{"formula": "rhombohedral lanthanum aluminate", "sg": "R3̄c", "case": "hydrogen interstitial complexed with calcium at the lanthanum position, charge-state-specific ground-state geometry", "xc": "HSE06", "remark": "rough, as the host's stress is far from linear; the supercell may bias an open shell's anisotropy; it may have changed its form; not checked against measurements", "transition level above the valence band top at -1% strain under uniaxial stress along [100] in the most favourable orientation (+1/0) [eV]": 0.073, "transition level above the valence band top at +1% strain under uniaxial stress along [100] in the most favourable orientation (+1/0) [eV]": 0.156}